| Crystal | Symmetry | Case | Method | Remark | Result |
|---|---|---|---|---|---|
| Mg₄Pd₂Sn₅ | P2/m | neutral vacant Sn site (Va(Sn)) (site 2 of 3), 33-atom supercell, referenced to the pure elements | AM05 | doubtful: it includes the strain energy of another functional's geometry | formation energy 0.9 eV |
| Tl₂SnTe₅ | Fmmm | Sb on the Te site (Sb(Te)) (4-fold site), substitution level 1/20 | DFT-PBEsol | - | substitution energy 0.2 eV |
| TiRuRhZn | P4mm | - | DFT-r2SCAN | - | lattice constant a 3.057 Å; lattice constant c 5.946 Å |
| MgCdSTe | R3m | - | r2SCAN+D3(BJ)-ATM | - | volume 29 Å³ per atom |
| Cu4Zn3 | C2/m | - | DFT-r2SCAN | - | density of states within about 0.4 eV of the Fermi level 0.259 states/eV per atom |
| BaScZn₂ | P4/mmm | - | PET-OMAD-S (machine-learned potential) | - | volume 24 Å³ per atom |
| Ni5Cu | P4/mmm | (110) surface, 3.5 Å film | DFT-HSE06 | doubtful: the cells may be in different spin or electronic states, so their differences needn't come from the stated change | density of states within about 0.2 eV of the Fermi level 0.239 states/eV per atom; spin polarisation near the Fermi level 0.76 %; largest spin moment on one atom 0.996 μB |
| Mg₂ZnHgSe₂Te₂ | Amm2 | - | B1WC | - | volume 29 Å³ per atom |